DFT results

compound  symmetry  case  theory  result  measured
BCoO₃  P2₁/c  -  DFT (r2SCAN)  mean atomic volume 7.7 Å^3/atom  -
Li₃Si  C2/m  -  DFT-PBE  mean atomic volume 14.5 Å^3/atom  -
CuK₄O₄  P4̄2₁c  -  DFT (r2SCAN)  mean atomic volume 17.9 Å^3/atom  -
K6O(O2)2  C2/m  -  DFT-PBE  mean atomic volume 20.8 Å^3/atom  -
Cs3Fe2O4  Immm  -  r2SCAN+rVV10  formation energy -1.49 eV/atom  -
HS₂Ta  Cm  -  r2SCAN+D3  energy per unit area required to peel a layer from the bulk 31.4 meV/Å²  -
InNaSe₄Zn₂  I4̄  -  DFT (r2SCAN)  mean atomic volume 26.1 Å^3/atom  -
Mn₃SSe₂  Cmcm  -  r2SCAN+rVV10  net magnetization 0.00 μB/atom  -
ordered AgTe₀.₅S₁.₅  Cc  -  DFT-PBE  formation energy -0.04 eV/atom  -
CeCu₂Si₂  I4/mmm  no spin  DFT (r2SCAN)  crystallographic density Dx 6.66 g cm⁻³; E_coh per atom 4.81 eV/atom; density of states at the Fermi level 0.636 per eV per atom  -
H₂Na₄O₄  I4/mmm  -  r2SCAN+rVV10  crystallographic density Dx 2.20 g cm⁻³; energy relative to competing phases 82 meV atom⁻¹; E_coh per atom 3.35 eV/atom  -
CoMn₃O₈Rb  Cm  -  r2SCAN+rVV10  net magnetization 0.00 μB/atom  -
Fe₂O₃  I4₁/amd  -  r2SCAN+U  crystallographic density Dx 4.71 g cm⁻³; energy relative to competing phases 98 meV atom⁻¹  Fe2O3 (hematite, R-3c): density = 5.26 g/cm³ (from specific gravity)
Cl₁₂Mn₃Rb₄  Im3̄m  -  r2SCAN+U  net magnetization 0.68 μB/atom  -
Al₂BeO₆V  Pnma  -  r2SCAN+U  formation energy -3.05 eV/atom  -
N₂SiZn  I4̄2d  -  DFT (r2SCAN)  crystallographic density Dx 4.93 g cm⁻³; energy relative to competing phases 7 meV atom⁻¹; E_coh per atom 4.89 eV/atom  -
F₄H₂Mg  P2₁/c  orbitals: F H Mg  r2SCAN+rVV10  calculated monolayer Eg,dir − Eg 0.00 eV; monolayer ionization potential 10.45 eV; vacuum level difference across the freestanding monolayer 0.00 eV; calculated bulk-to-monolayer band-gap widening 0.45 eV; areal magnetization of an isolated monolayer 0 μB per nm²  -
CeO₈PbSr₄  P2/m  -  DFT (r2SCAN)  mean atomic volume 16.0 Å^3/atom  -
AlIr₂Mn  Pm3̄m  -  DFT (r2SCAN)  net magnetization 0.00 μB/atom  -
NiFe2SiO6  R3  -  r2SCAN+U  formation energy -1.94 eV/atom  -
Mn₄Si  I4/m  double counting: fixed, kelvin: 600  PBEsol+DMFT at 600 K with a fixed double counting, paramagnetic  DMFT spectral gap in the paramagnetic state 0.0 eV; DMFT long-time local moment along one axis in the paramagnetic state, maximum over sites 2.7 Bohr magnetons; largest DMFT instantaneous local moment m_inst along the spin quantisation axis 3.14 Bohr magnetons  -
Cu₃LuS₄  R3m  -  DFT (r2SCAN)  formation energy -0.79 eV/atom  -
LuN₂O₂Re  Cmcm  -  DFT-PBE  mean atomic volume 15.8 Å^3/atom  -
Zn2ThSe4  Cccm  -  DFT (r2SCAN)  net magnetization 0.00 μB/atom  -